| crystal | system | theory | remark | quadrupole coupling C_Q of ¹¹⁵In [MHz] |
|---|---|---|---|---|
| amorphous In-Ga-Zn oxide (In:Ga:Zn = 5:1:6) | In atom (bonded to 6 O; 3.95 Å from the defect) at interstitial H (charge -1; as H on metal; nearest metals Zn at 1.7 Å, Zn at 1.8 Å, Zn at 2.7 Å, Zn at 3.1 Å and Zn at 3.2 Å) | HSE06 on r2SCAN geometries | such values missed their lab check, which had only other elements; a learned potential made the glass; usually not the lowest form at this charge | 310 |